Compound, System, Functional, Remark, Result
bare wurtzite ZnO(10-10), "reaction ZrCl4 → ZrCl3* + Cl* (dissociative adsorption), 1.34 nm² cell", r2SCAN+rVV10, charges from the smooth valence density, "total Bader charge of the atoms that came from the gas, at the transition state -0.08 e; Σq_Bader over the gas-derived atoms, products adsorbed -0.05 e"
"Y2O3(111) (bixbyite), fluorinated with 9.3 F atoms per nm²", "etch step *YF2 + HCl(g) → *YF2-Cl + H (on 1 O) (HCl splitting its H-Cl bond), at a site with one Y that starts bonded to O at 2.20, O at 2.22, O at 2.28, O at 2.33, F at 2.29 and F at 2.38 Å, 1.94 nm² cell", r2SCAN+rVV10, "the surface has many forms, and lower ones may exist; charges from the smooth valence density", Bader charge summed over all atoms from the incoming gas in the adsorbed-product configuration -0.09 e
clean (10-10) facet of AlN, "etch step SF4(g) → 2 F (each on 1 Al) + SF2 (on 1 N), with the surface's Al-N formed, and Al-N parted (SF4 breaking its S-F bond), 0.93 nm² cell", r2SCAN+rVV10, crowded by its periodic images; charges from the smooth valence density, Bader charge summed over all atoms from the incoming gas in the adsorbed-product configuration -0.68 e